Compound  Symmetry  Case  Method  Remark  Result
C₂H₆ on the unhydroxylated, clean rutile TiO₂(110) slab  -  adsorbed as the whole molecule, 0.87 per square nanometre  rev-vdW-DF2//r2SCAN+rVV10  depends on the slab's thickness  adsorption energy (negative if bound) -0.36 eV
the reaction Rh(cod)* → Rh(cyclo[CH2CH2CHCHCH2CHCHCH])* + H* on Rh(111)  -  cod: 1,5-cyclooctadiene  harmonic transition-state theory on r2SCAN+rVV10//rev-vdW-DF2  the same calculation in rev-vdW-DF2 missed its lab check on barriers; the slab's lower magnetic state isn't used  log10 of the forward rate constant in s⁻¹ (200 °C) 4.1; log10 of the forward rate constant in s⁻¹ (300 °C) 5.5; log10 of the forward rate constant in s⁻¹ (400 °C) 6.6; log10 of the backward rate constant in s⁻¹ (300 °C, per site at unit coverages) 5.4
gaseous SH⁺  -  triplet, cation of: sulfanyl radical  PBE0-D3(BJ)//ωB97X-D3(BJ)  the singlet is spin-contaminated, so the true gap is probably about twice this  electronic energy of the singlet relative to the triplet 0.46 eV
one Se atom on free-standing monolayer h-BN with a divacancy  -  -  transition-state theory on HSE06-D3(BJ) on r2SCAN+rVV10 geometries  not checked against measurements; bonds of the sheet break open; only between two bound sites, not for getting free; leaving the opening costs more; rough, by a factor of ten or more; no tunnelling  log10 of the rate of crossing the barrier through the sheet in s⁻¹ (from where it lands, 25 °C) 6.3; log10 of the rate of crossing the barrier through the sheet in s⁻¹ (from where it lands, 400 °C) 9.8
cyclo[C(CC)CHCHC(CH)CHCH] adsorbed on Ru(0001)  -  -  rev-vdW-DF2  this method missed its lab check  formation energy (against CH4(g) and H2(g)) 8.54 eV
HF-treated ZnO(101̄0) (wurtzite, bare before treatment, 1.5 molecules adsorbed per nm²)  -  reaction HF(g) → HF(surface, split or whole), 1.34 nm² surface cell  RPBE//r2SCAN+rVV10  not checked against measurements  mean reaction energy (from zero up to this coverage) -1.30 eV; mean reaction energy (from 0.7 per nm² up to this coverage) -1.52 eV
aqueous wet-etch step in which two HF together break the Si-O bond of the SiO₂ model Si(OSiH₃)₂(OH)-OSiH₃  -  associative mechanism, 3 additional explicit waters, preformed etchant complex at 1 mol/L  r2SCAN-D4/SMD//B3LYP-D4  this method missed its lab check; the change with temperature is unreliable  log10 of the Eyring rate per bond in s⁻¹ (80 °C, 1 mol/L of preassociated etchant) 2.5
InGaZnO₄ (amorphous, low density, 5.24 g/cm³)  -  O atom (bonded to 2 Ga and 1 Zn at 1.84 to 1.95 Å), non-defective cell, melt-quench realization 3  LAK on r2SCAN geometries  such values missed their lab check; a learned potential made the glass  quadrupole coupling C_Q of ¹⁷O 5.20 MHz
[Si(C₆H₆O₇)(OH)₃]- in aqueous media  -  trigonal bipyramidal, singlet, ligand bound by 1 alcohol O and 1 carboxyl O, protonated at carboxyl O ×2; ligand, in any protonation state: citrate  ωB97M-V/SMD//B3LYP-D4 with no outer waters  -  intrinsic atomic orbital charge on Si 1.87 e; intrinsic atomic orbital charge on the citrate ligand -1.27 e; mean intrinsic atomic orbital charge per hydroxide ligand -0.53 e; intrinsic atomic orbital charge on the most positive H 0.431 e
the reaction Al(N(CH3)2)Cl2* → AlCl2* + N(CH3)2* on Al/Ni-terminated NiAl(110)  -  -  harmonic transition-state theory on r2SCAN+rVV10//rev-vdW-DF2  the same calculation in rev-vdW-DF2 missed its lab check on barriers  log10 of the forward rate constant in s⁻¹ (200 °C) 3.0; log10 of the forward rate constant in s⁻¹ (300 °C) 4.9; log10 of the forward rate constant in s⁻¹ (400 °C) 6.2; log10 of the backward rate constant in s⁻¹ (300 °C, per site at unit coverages) 10.9; log10 of the reaction probability per collision from the gas (300 °C) 0.0
gas-phase reaction CoCp(CO) + B(OH)(OSiH3)2 → CoH(OB(OSiH3)2)Cp(CO)  -  second reactant: a molecular model of boron's hydroxyl; surface modeled: silica  transition-state theory with Eckart tunneling on PW6B95-D3(BJ)//ωB97X-D3(BJ)  not checked against measurements; needs a change of spin, so may be far slower  log10 of the rate constant in cm³ molecule⁻¹ s⁻¹ (100 °C, singlet path, high-pressure limit) -30.6; log10 of the rate constant in cm³ molecule⁻¹ s⁻¹ (200 °C, singlet path, high-pressure limit) -27.7; log10 of the rate constant in cm³ molecule⁻¹ s⁻¹ (300 °C, singlet path, high-pressure limit) -25.7; log10 of the rate constant in cm³ molecule⁻¹ s⁻¹ (400 °C, singlet path, high-pressure limit) -24.4
reaction MoCp(CO)* → Mo(CO)* + (Cp)* on Mo(110)  -  -  RPBE//rev-vdW-DF2  this method puts whole depositions too far uphill; close to its periodic image, so may depend on the cell's size  reaction energy (each species adsorbed separately) 0.15 eV
Ru3/4H-SiC(0001):H (one H on each top-layer Si)  -  lowest-energy configuration found, surface reaction allowed  r2SCAN+rVV10  it reacts with the surface, and a lower structure may well be missing  shortest Ru-Ru distance within the cluster 2.83 Å; shortest distance to a surface H atom 1.60 Å; net Bader charge on the cluster -0.46 e; net Hirshfeld spin moment on the cluster 1.7 μB; adhesion energy against the free cluster frozen in this shape (positive if bound) 8.48 eV
*CHNC → *CNC + *H over Co(0001)  -  -  RPBE//rev-vdW-DF2  -  activation barrier from the adsorbed reactant 0.74 eV
perovskite BaZrO3 with 6 Ca for Ba in 8 formula units  -  one quasi-random cell, stress-free, space group P42mc, pseudocubic axes a ≤ b ≤ c  PBEsol  not checked against measurements; the perovskite cell's tilts and polarity may come from its cation order; the cell is polar, so this may be a frozen ferroelectric's response; includes local shifts around the defects  ionic polarization from formal charges 16.2 μC/cm²
amorphous In-Ga-Zn-O (In:Ga:Zn = 1:1:4)  -  In atom (bonded to 5 O; 3.69 Å from the defect) at an O vacancy holding two H (charge 0; as two H on metals; the missing O was bonded to 2 Ga and 1 Zn; nearest metals Zn at 1.9 Å, Ga at 1.9 Å, Ga at 2.1 Å, Ga at 3.0 Å and Ga at 3.1 Å)  r2SCAN  not checked against measurements; a learned potential made the glass; includes a lasting rearrangement of the glass; with the core hole its sign may differ  initial-state In 1s binding-energy shift (relative to its element's mean in the defect-free film) -0.39 eV; initial-state In 1s binding-energy shift (relative to the same atom without the defect) 0.19 eV
gas-phase reaction SiH3(NMe2) + H2O → SiH3(OH) + HNMe2  -  -  ωB97M-V//PBE0-D3(BJ)  not checked against measurements; the barrier from the reactants' complex may be much higher  activation enthalpy at 298 K (one step, from separated reactants) 62.1 kJ/mol; Gibbs energy of activation at 298 K and 1 bar (one step, from separated reactants) 109 kJ/mol; Gibbs energy of activation at 500 K and 1 bar (one step, from separated reactants) 142 kJ/mol; Gibbs energy of activation at 700 K and 1 bar (one step, from separated reactants) 174 kJ/mol
amorphous Si2N2O with 1.7 NH2, 3.4 OH and 3.4 NH per nm²  -  reaction Ru(tmm)(CO)3 → RuC7H6O3* (in which the surface's Si-N bond parts; Ru(tmm)(CO)3 = tricarbonyl(trimethylenemethane)ruthenium), 1.18 nm² cell  ωB97M-V//r2SCAN+rVV10  r2SCAN+rVV10 missed its lab check on barriers; its edge-sharing tetrahedra may be unusually reactive; one patch of a glass that a learned potential made; the slab has a lower form  activation barrier (from the adsorbed state) 2.41 eV; transition-state energy (relative to the separated reactants) 1.64 eV
gas-phase dissociation InH2(tBu) → InH2 + tBu  -  -  B2GP-PLYP-D3(BJ)//ωB97X-D3(BJ)  not checked against measurements  bond dissociation energy at 0 K 2.24 eV
isolated slab with 8 metal-atom layers built from bulk ferroelectric Pca21 HfO₂ in the (101) orientation  -  polar axis along c, under -1.5% biaxial strain, clean surfaces labeled by the as-cut polarization  r2SCAN+rVV10  not checked against measurements; the film left that phase as it relaxed, and what it became depends on the search  excess stress per face along the cell's 4.94 Å edge (positive if tensile) 0.06 N/m; excess stress per face perpendicular to the cell's 4.94 Å edge (positive if tensile) 9.32 N/m; magnitude of the shear excess stress per face along the cell's 4.94 Å edge 0.01 N/m
an extra Ta atom in amorphous Ta50Si20N30  -  relaxed from the largest voids, mean over sites  PBEsol on r2SCAN geometries  not checked against measurements; a learned potential made the glass  solution energy (against bulk Ta) -0.09 eV
α-titanium  P6₃/mmc  defect pair of a single vacancy and substitutional Ge, in the most stable geometry along its diffusion pathway  PBEsol  a rival form or path lies close; this method missed its lab check  lowest principal value of the elastic dipole (positive if it expands the crystal) -11.0 eV; middle principal value of the elastic dipole (positive if it expands the crystal) -8.4 eV; highest principal value of the elastic dipole (positive if it expands the crystal) -6.1 eV
gaseous SiH2F  -  name: fluorosilyl radical  binary-encounter-Bethe (BEB) theory on Hartree-Fock orbitals with an ωB97M-V threshold  not checked against measurements  electron energy at the peak of the ionization cross section 76 eV
hydrogenated amorphous silicon carbonitride (SiCN:H) with 39% H (modelled as Si36N22C28H54)  -  one CO molecule, at one cell's lowest site, centred 2.79 Å from the nearest atom of the undisturbed glass, closest contact C to H 2.69 Å  r2SCAN+rVV10  not checked against measurements; the glass is a bond-switching model; for the intact gas, which may also react with the glass  solution energy (from the free gas, negative if bound) -0.28 eV; zero-point correction to the solution energy 0.02 eV
interstitial C at the metastable form of the Σ5 (310)[001] symmetric tilt grain boundary in θ-CuAl2  -  one solute atom per 0.91 nm²  PBEsol  not checked against measurements; a lower structure may exist  Rice-Wang change in the work of separation per solute atom (negative if embrittling) (solute at its most stable site on either fracture surface) 0.04 eV
gas-phase dissociative ionization e⁻ + phenol → OPh + H⁺ + 2 e⁻  -  -  CCSD(T)//ωB97X-D3(BJ)  -  thermochemical threshold energy at 0 K 17.33 eV
P21/c-phase HfO₂ doped with tantalum (12.5% of cation sites), charge-balanced by cation vacancies (3.12% of cation sites)  -  relaxed lattice parameters and positions (zero stress), one Hf₂₇Ta₄O₆₄ SQS, no configurational averaging  PBEsol  -  mean static permittivity (at fixed strain) 19.0; lowest principal static permittivity (at fixed strain) 15.6; middle principal static permittivity (at fixed strain) 19.9; highest principal static permittivity (at fixed strain) 21.4
AlMe2(OiPr) adsorbed on a free monolayer of MoS2, with one top S in 16 missing  -  adsorbed as the whole molecule, 0.72 per square nanometre  RPBE-D3//r2SCAN+rVV10  not checked against measurements; counts from the monomer, though the vapour can be largely dimers  adsorption energy (negative if bound) -0.80 eV
vacant O site near the boundary between non-crystalline HfO₂ and non-crystalline In₃GaZn₂O₈  -  depth in a-In₃GaZn₂O₈ = 2.9 Å, relative to interface 1  HSE06  one site in one model; one charge is only metastable; the glass itself may hold the carrier; includes a wider rearrangement of the stack; a lower structure may be missing; this method missed its lab check  transition level above valence band of amorphous In3GaZn2O8 (+2/+1) 2.88 eV; transition level above valence band of amorphous In3GaZn2O8 (+2/0) 2.60 eV
vacancy-compensated Sc-doped Pca2₁ Hf₀.₅Zr₀.₅O₂, Sc on 6.25% of cation sites and vacancies on 1.56% of O sites  -  (111) layer under equibiaxial strain of +3%, one Hf₁₅Zr₁₅Sc₂O₆₃ special quasi-random cell, domain-wall-free polarization reversal through the tetragonal phase  r2SCAN+rVV10  not checked against measurements  switching barrier 21.0 meV per formula unit; energy of the reversed state relative to the start, with the dopants left in place 7.0 meV per formula unit; spontaneous polarization (half the charge switched along c) 39.8 μC/cm²; spontaneous polarization (normal to the film) 22.3 μC/cm²
GaCl₃ on bare C54-phase TiSi₂(001)  -  adsorbed as the whole molecule, 0.64 per square nanometre  r2SCAN+rVV10  the thin slab distorts; the surface is metastable, as it has a lower form; at best metastable, as a reacted form is lower in r2SCAN+rVV10  deformation energy of the surface 0.29 eV; deformation energy of the adsorbate 1.93 eV; interaction energy of the deformed adsorbate and surface -5.53 eV; nonlocal dispersion term of the adsorption energy -0.39 eV; zero-point energy change on adsorption 0.01 eV; highest harmonic wavenumber of the adsorbate 424 cm-1
ScAl  Pm3̄m  Sc self-interstitial  PBEsol  the same calculation in r2SCAN missed its lab check on diffusion in compounds; its lowest form is Sc on Al's site plus Al interstitial; a lower path may exist  migration barrier 1.06 eV; activation energy of diffusion, formation plus migration (stoichiometric crystal at 300 °C) 4.93 eV; migration barrier counted from the lowest metastable state on its path 0.83 eV